We ran r2SCAN on an In atom (bonded to 5 O; 3.21 Å from the defect) at interstitial H (charge -1; as a hydroxyl; nearest metals In at 2.6 Å, In at 2.7 Å, In at 3.0 Å, In at 3.2 Å and In at 3.2 Å) in a-In₂O₃ (remark: not checked against measurements; a learned potential made the glass; it may ionize in a larger cell; metals trap two of the electrons, and in HSE06 such forms are almost never as stable as charge +1; includes a lasting rearrangement of the glass; without the cell's charged background, about 0.2 eV higher per unit of positive charge; with the core hole its sign may differ) and found that its In 1s XPS binding energy shift (initial-state approximation) referenced to the mean of all In sites in the defect-free film is 0.25 eV and its initial-state chemical shift of the In 1s XPS binding energy from the same atom's defect-free value is 0.34 eV. We ran r2SCAN on a single Cu interstitial in borosilicate glass containing four B per 15 Si atoms (energetically preferred site of each cell, arithmetic mean over cells) (remark: not checked against measurements; the glass is a bond-switching model) and found that its (2+/1+) double donor level above the valence band is 0.01 eV and its (1+/1-) transition level above the valence band is 4.56 eV.